crystal, symmetry, system, theory, remark, result
polar orthorhombic ZrO2 (space group 29) with cation-site Ca at 3.12% and compensating O vacancies on 1.56% of the O sublattice, -, "no applied stress, random alloy modelled by one Zr31CaO63 SQS, single-domain, axis convention: 1 the longest axis, 3 parallel to P on the fluorite-referenced branch", PBEsol, not checked against measurements, C44 77 GPa; C55 76 GPa; C66 108 GPa
ZrAl3-type Pd3Mg, -, after r2SCAN structural relaxation, PBEsol + Boltzmann transport with a constant mean free path, not checked against measurements, three-axis average of the transverse orbital MR at a field-mean free path product of 100 T nm 2.7 %; three-axis average of the transverse orbital MR at a field-mean free path product of 1000 T nm 59 %; three-axis-averaged longitudinal orbital magnetoresistance at Bλ = 100 T·nm 1.2 %; three-axis-averaged longitudinal orbital magnetoresistance at Bλ = 1000 T·nm 19 %
"Cl adsorbed on clean Ag(111), coverage 10.4 nm⁻²", -, "reaction 1/2 Cl2(g) → Cl(surface), in-plane supercell area: 0.86 nm2", rev-vdW-DF2//r2SCAN+rVV10, "r2SCAN+rVV10 missed its lab check; a rebuilt layer, which a real surface needn't reach", mean differential reaction energy over the range from zero to this coverage -1.30 eV; average reaction energy from 7.0 per nm² to this coverage -0.91 eV
gaseous SiCl2(CO), -, name: carbonyldichlorosilicon, CCSD(T)//ωB97X-D3(BJ), not checked against measurements, vertical ionization energy 9.65 eV; adiabatic ionization potential 8.73 eV; vertical electron affinity 0.38 eV; EA_adiab 1.30 eV; vertical detachment energy (VDE) of the anion 1.87 eV
bare NiAl(110), -, "reaction Hf(NMe2)4 → Hf(NMe2)3* + NMe2* (Hf(NMe2)4 = tetrakis(dimethylamido)hafnium) at a full inhibitor layer of aniline (bound by aniline → C6H6N* + ½ H2; 4.3 per nm²), 0.92 nm² cell, gas at 10 Pa", transition-state theory on r2SCAN+rVV10, "not checked against measurements; from a constrained structure, not a true saddle; its electronic state is in doubt; the inhibitors move aside, over an unknown barrier; with estimated vibrations", log10 of the frequency factor for reaction of the adsorbed molecule in s⁻¹ at 250 °C 8.5; base-10 logarithm of the unimolecular rate constant from the adsorbed state in s⁻¹ at 250 °C -36.0
"freestanding (101)-oriented HfO2 thin film 8 cation layers thick, cut from the ferroelectric orthorhombic Pca2_1 phase", -, "bulk P ∥ c, 1×2 cell, 3 × [F⁻(ads) on the +P face, substitutional F_O on the −P face] per 73 Å² cell", r2SCAN+rVV10, not checked against measurements, "effective co-ordination number of cation layer 1, counting inwards from the face with positive bound polarisation charge 5.2; effective co-ordination number of cation layer 2, counting inwards from the face with positive bound polarisation charge 6.7; effective co-ordination number of cation layer 3, counting inwards from the face with positive bound polarisation charge 6.7; effective co-ordination number of cation layer 4, counting inwards from the face with positive bound polarisation charge 6.8; effective co-ordination number of cation layer 5, counting inwards from the face with positive bound polarisation charge 6.7; effective co-ordination number of cation layer 6, counting inwards from the face with positive bound polarisation charge 6.6"
"bare Si(100), with buckled dimers (p(2×2))", -, "Si atom (bonded to 3 Cl and Si) of intact adsorbed Si2Cl6, coverage 0.85 per nm²", r2SCAN ΔSCF on r2SCAN+rVV10 geometries, "not checked against measurements; at best metastable, as a reacted form is lower", initial-state Si 2p3/2 CLS vs. Si with 3 Cl and one Si as nearest neighbors in Si2Cl6 vapor -0.43 eV
Si2N2O, Cmc21, "vacancy of N next to a vacancy of Si, charge 0, spin 1/2, about C1 symmetry, nucleus: Si with 1 O at 1.62 Å and 3 N at 1.72 to 1.74 Å, 4.26 Å from the atom with the most spin", PBEsol on HSE06 geometries, -, Voronoi spin population of the atom 0.000 electrons
Si dangling-bond defect of the Si_2O≡Si type near the interface of SiO2 on Si(001), -, "1.2 Å into the Si from interface 1, total charge 0, reaction: Si• + H2S → Si-SH + H", HISS + transition-state theory with a kT/h prefactor, "one path at one site in one model; the bonds that change differ from those named; the released atom ends up bonded, not free; not checked against measurements", base-10 logarithm of the reverse rate constant (s⁻¹) including zero-point energy at 125 °C -2.0; base-10 logarithm of the reverse rate constant (s⁻¹) including zero-point energy at 400 °C 4.3
gas-phase reaction Pb(NEt2)2 → Pb(NHEt)(NEt2) + C2H4, -, -, CCSD(T)//PBE0-D3(BJ), not checked against measurements, enthalpy of activation at 298 K (one step) 233.9 kJ/mol
isolated neutral Cr–Pd diatomic system, -, "different orbitals for different spins, lowest state found", scalar-relativistic r2SCAN, -, ⟨S²⟩ at 2 Å 6.30; ⟨S²⟩ at 2.2 Å 6.50
bare MgO(100) surface, -, "surface O atom (bonded to 4 Mg, and to Si of the adsorbate; 0.6 Å above the adsorbate-free surface's top heavy atom) beside intact adsorbed Si2Cl6, at a coverage of 0.71/nm²", PBEsol ΔSCF on r2SCAN+rVV10 geometries, "its lab check passed, but had no case like this; a bond of the surface opens", "O 1s BE (vs. E_vac of the adsorbate-free surface, one-point calibration to experiment) 535.99 eV; O 1s CLS relative to the substrate component 1.96 eV"
isolated slab with 6 metal-atom layers built from bulk P42/nmc ZrO2 in the (101) orientation, -, "indexed on a 3.6 × 3.6 × 5.2 Å cell, bare, doped with 1 Ge for Zr per 45 Å² cell, dopants in the second cation layer", r2SCAN+rVV10, not checked against measurements; the k-mesh can miss a band edge, "depth of the valence band maximum below the vacuum level of the face near the dopants 6.92 eV; energy from the valence band maximum to the vacuum level at the far face 7.14 eV; electron affinity (E_vac − EC), near-dopant face 2.67 eV; electron affinity (EA) at the face farther from the dopants 2.89 eV; theoretical bandgap (counting any surface states) 4.2 eV"
"layered hexagonal GaN doped with 8.33 cat% Y, held flat", -, "0% biaxial strain relative to the wurtzite phase's (0001) plane, one Ga44Y4N48 SQS cell", PBEsol, not checked against measurements, energy referenced to the wurtzite film 480.9 meV per formula unit
non-crystalline In-Zn oxide of metal composition In:Zn = 1:2, -, O atom (of those within 4 Å) whose 1s level changes most at an O vacancy (charge +2), LAK ΔSCF on r2SCAN geometries, "not checked against measurements; a learned potential made the glass; without the cell's charged background, about 0.2 eV higher per unit of positive charge; some sites aren't minima in HSE06; some sites include a lasting rearrangement of the glass", "average O 1s chemical shift from the mean oxygen binding energy in the defect-free film (8 sites) 0.39 eV; O 1s chemical shift with respect to the average O 1s binding energy in the defect-free film, lowest of 8 sites 0.10 eV; O 1s core-level binding energy shift relative to the O average in the defect-free film (maximum over 8 sites) 0.56 eV"
gas-phase ion-pair formation e⁻ + triaz → (CH3)2CHNNNC(CH3)2⁺ + H⁻ + e⁻, -, "parent molecule: the neutral radical of the 1,3-diisopropyltriazenido ligand", B2GP-PLYP-D3(BJ)//ωB97X-D3(BJ), not checked against measurements, thermochemical threshold Eth(0 K) 8.52 eV
β-Ga2O3, C2/m, "interstitial H next to interstitial H, charge 0, atom: Ga with 6 O at 1.93 to 2.05 Å, 2.4 Å from the defect", HSE06 ΔSCF on r2SCAN geometries, "such values missed their lab check, which had only other elements", Ga 2p binding energy shift with respect to the corresponding site in the pristine bulk 0.07 eV; Ga 2p core-level binding energy shift relative to the average over Ga sites in the perfect crystal 0.03 eV
GaN, -, "Se_N defect, charge state +1", r2SCAN, such values missed their lab check, "ΔEB(N 1s) relative to the perfect crystal (initial state, mean of 3 atoms 3.2 Å from the defect centre) 0.40 eV; ΔEB(N 1s) relative to the perfect crystal (initial state, mean of 9 atoms 3.3 Å from the defect centre) 0.46 eV"
gas-phase reaction In(NiPr2)3 → In(NHiPr)(NiPr2)2 + propene, -, -, transition-state theory on ωB97M(2)//PBE0-D3(BJ), not checked against measurements, log10 of the high-pressure-limit rate constant in s⁻¹ at 200 °C -14.2; log10 of the high-pressure-limit rate constant in s⁻¹ at 300 °C -9.4; log10 of the high-pressure-limit rate constant in s⁻¹ at 400 °C -6.0
HfZrO4, P-1, "Ti on Zr's site, an ordered alloy", DD-RSH-CAM, this charge state isn't settled, "Ti–O nearest-neighbour bond length for charge -2 2.15 angstrom; Δr(Ti) from the lattice site, q = -2 0.06 angstrom"
the reaction Al(C2H5)2(acac)* → Al(C2H5)2* + acac* on Al-terminated θ-CuAl2(001), -, acac: acetylacetonate, RPBE//rev-vdW-DF2, this method puts whole depositions too far uphill; the surface itself rearranges, energy of reaction with all species adsorbed separately 0.44 eV
atomic O adsorbed on bare anatase TiO2(001), -, surface coverage 0.78 /nm², HSE06-D3//r2SCAN+rVV10, not checked against measurements; the real surface's reconstruction is left out; a bond of the surface opens, "E_slab+ads − E_slab − E_ads,free -2.80 eV; adsorption energy relative to ½ O2 -0.09 eV"
otherwise H-terminated Si(001)-(2×1) with rebonded SB steps, -, "reaction SiH4(g) → SiH3* + H* (dissociative adsorption) at two neighbouring rebonded atoms at a step's foot (bare Ge and bare Ge), 4.73 nm² simulation cell", transition-state theory on RPBE//r2SCAN+rVV10, r2SCAN+rVV10 missed its lab check on barriers, "log10(rate/s⁻¹) per free site from the gas at 1 Torr, 400 °C 2.2; log10(rate/s⁻¹) per free site from the gas at 1 Torr, 600 °C 2.5; log10(rate/s⁻¹) per free site from the gas at 1 Torr, 800 °C 2.8; log10(rate/s⁻¹) per free site from the gas at 1 Torr, 1000 °C 2.9"
hydrogenated amorphous silicon carbide (SiC:H) with 42% H (modelled as Si40C44H60), -, "one CO2 molecule, at one cell's bottleneck, centred 1.45 Å from the nearest atom of the undisturbed glass, closest contact O to H 2.07 Å", r2SCAN on r2SCAN+rVV10 geometries, "not checked against measurements; the glass is a bond-switching model; for the intact gas, which may also react with the glass; the barrier is only a lower bound for its path", "activation energy for permeation, from the gas phase to the top of the easiest path through the glass 2.09 eV; activation energy for diffusion, from the most stable site to the top of the easiest path through the glass 2.20 eV"
gaseous BF3, -, -, ωB97X-D3(BJ), -, electric dipole magnitude 0.00 D
a-InGaZnO (In:Ga:Zn = 2:1:2), -, "O atom (bonded to 1 In, 1 Ga and 1 Zn at 1.85 to 2.18 Å), sample 2, generated by quenching, no defect introduced", r2SCAN, "such values missed their lab check; a learned potential made the glass; the sign means little, as η is near 1", ¹⁷O quadrupole coupling C_Q (eQV_zz/h) 4.06 MHz; EFG asymmetry parameter η 0.94
solid Ni(C6H9O2)2 (C6H9O2 has SMILES CC(=O)C(C)=C(C)[O-]), -, "molecular solid, space group: P-1, formula units per primitive cell: 1", rev-vdW-DF2, -, average nickel–oxygen bond length 1.837 angstrom; smallest intermolecular C–H separation 2.73 angstrom; shortest intermolecular H···H distance 2.19 angstrom; smallest intermolecular O–H separation 2.65 angstrom; smallest intermolecular Ni–C separation 3.25 angstrom
amorphous InGaZnO4 generated with a cooling rate of 3 K/ps, -, "In atom (bonded to 6 O; 3.48 Å from the defect) at an O vacancy holding one H (charge -1; as H on metal; the missing O was bonded to 2 In and 1 Zn; nearest metals In at 1.8 Å, In at 1.8 Å, Zn at 2.0 Å, Ga at 3.0 Å and Ga at 3.4 Å)", HSE06 on r2SCAN geometries, "such values missed their lab check, which had only other elements; a learned potential made the glass; metals trap two of the electrons, and in HSE06 such forms are almost never as stable as charge +1", ¹¹⁵In quadrupolar coupling constant C_Q -150 MHz
the gas-phase reaction CH2CHOH → CH2CHO + H, -, -, optB88-vdW//PBE0-D3(BJ), not checked against measurements, "heat of reaction, ΔH, at 298 K 342.4 kJ/mol"
AlN, -, "C_i defect, charge +1, spin 1/2, about Cs symmetry, nucleus: N with 4 Al at 1.86 to 1.91 Å, 3.73 Å from the atom with the most spin, mean of 2 alike", HSE06, -, ¹⁴N A-tensor eigenvalue of smallest magnitude 2.98 MHz; nitrogen-14 hyperfine interaction tensor eigenvalue with the middle absolute value 3.02 MHz; ¹⁴N HFC tensor principal value of greatest magnitude 5.71 MHz; core-polarization correction to the ¹⁴N Fermi-contact hyperfine coupling -0.70 MHz
the reaction Co(iPr-dad)2(g) → Co(s) + 10/3 CH3CHCH2(g) + 4 HCN(g) + 2 CH4(g), -, "iPr-dad: 1,4-diisopropyl-1,4-diazabutadiene", optB88-vdW//rev-vdW-DF2, "this method missed its lab check, putting depositions too far uphill", "electronic reaction energy ΔEr 6.10 eV; reaction free energy ΔG(T = 200 °C, pi = 1 bar for each gas) -1.36 eV; reaction free energy ΔG(T = 300 °C, pi = 1 bar for each gas) -2.75 eV; reaction free energy ΔG(T = 400 °C, pi = 1 bar for each gas) -4.13 eV"
"bare α-quartz SiO2(0001), closed by siloxane bridges", -, "gain peak (mostly the N-C stretch of CH3 bonded to N) in the infrared difference spectrum (after less before, reacting groups only, field normal to the surface, 20 cm-1 line width) of the step Hf(NEtMe)4 → Hf(NEtMe)3* + NEtMe*, 1.4 nm² cell", r2SCAN+rVV10, such values missed their lab check in r2SCAN+rVV10; the product may have lower forms, harmonic vibrational wavenumber ν̃ 993 cm-1